Calculated properties

SrKBr3 (110) surface (Cmcm), 12.6 Å film by r2SCAN → γ_surf 0.3 J/m^2
alpha-V2O5 (100) surface (Pmmn), 5.3 Å film by LDA (remark: doubtful: it includes the strain energy of another functional's geometry) → γ_surf 0.5 J/m^2
BiPO4 (100) surface (Cmcm), 3.5 Å film by MACE-MPA-0+D3(BJ) (machine-learned potential) → γ_surf 0.7 J/m^2
PtCaAs (110) surface (Pmc2_1), 3.9 Å film by r²SCAN+rVV10+SOC (remark: doubtful: it includes the strain energy of another functional's geometry) → γ_surf 1.0 J/m^2
Al4Cu3Ir4Mo (100) surface (C2), 12.2 Å film by r2SCAN → γ_surf 2.3 J/m^2
ScLuLa2O6 (11-20) surface (P3m1), 7.4 Å film by r²SCAN+rVV10 → γ_surf 1.2 J/m^2
AgAuSr (110) surface (Pnma), 7.9 Å film by PBEsol → γ_surf 0.9 J/m^2
Y5Pd4In (P4/mmm), (110) surface, 4.9 Å film by MACE-MPA-0 (machine-learned potential) → γ_surf 0.8 J/m^2
CsBrF6 (R-3m), (11-20) surface, 5.8 Å film by PBEsol+D3 (remark: doubtful: it includes the strain energy of another functional's geometry) → γ_surf 0.2 J/m^2
ZrIrGa2 (Cmcm), (110) surface, 7.7 Å film by r²SCAN+rVV10 → γ_surf 2.3 J/m^2
Zn2Sr (10-10) surface (P6_3/mmc), 10.0 Å film by HSEsol (remark: doubtful: it includes the strain energy of another functional's geometry) → γ_surf 0.6 J/m^2
In5P2Sb3 (Immm), (010) surface, 11.5 Å film by LDA (remark: doubtful: it includes the strain energy of another functional's geometry) → γ_surf 0.4 J/m^2
In3ZnSr4 (110) surface (P4/mmm), 13.9 Å film by MACE-MPA-0 (machine-learned potential) → γ_surf 0.5 J/m^2
MoUC2 (001) surface (Pnma), 11.0 Å film by HSE06 (remark: doubtful: it includes the strain energy of another functional's geometry) → γ_surf 3.3 J/m^2
Cd3MgS2Se2 (11-20) surface (R3m), 8.4 Å film by r²SCAN+D3(BJ)-ATM (remark: doubtful: it includes the strain energy of another functional's geometry) → γ_surf 0.5 J/m^2
AlInAsSb (11-20) surface (P3m1), 6.5 Å film by PBEsol → γ_surf 0.5 J/m^2
AuMg2Ba (11-20) surface (R3m), 9.6 Å film by HSE06 (remark: doubtful: it includes the strain energy of another functional's geometry) → γ_surf 0.6 J/m^2
WNb2 (001) surface (I4/mmm), 19.4 Å film by PBEsol → γ_surf 2.8 J/m^2
Al5Ir6Zr (010) surface (Cmmm), 6.3 Å film by LDA (remark: doubtful: it includes the strain energy of another functional's geometry) → γ_surf 2.8 J/m^2
Ag3Mg4 (100) surface (I4/mmm), 5.0 Å film by HSE06 (remark: doubtful: it includes the strain energy of another functional's geometry) → γ_surf 1.0 J/m^2
AgNaN2O4 (100) surface (Fdd2), 9.6 Å film by BLYP (remark: doubtful: it includes the strain energy of another functional's geometry) → γ_surf 0.1 J/m^2
VNb2Se4 (010) surface (C2/m), 8.6 Å film by PBEsol (remark: not the ground state) → γ_surf 1.1 J/m^2
YB2C (Pbam), (100) surface, 6.7 Å film by HSE12s (remark: doubtful: it includes the strain energy of another functional's geometry) → γ_surf 2.6 J/m^2
IrAsTe (001) surface (P2_1/c), 12.4 Å film by SCAN+rVV10 (remark: doubtful: it includes the strain energy of another functional's geometry) → γ_surf 1.2 J/m^2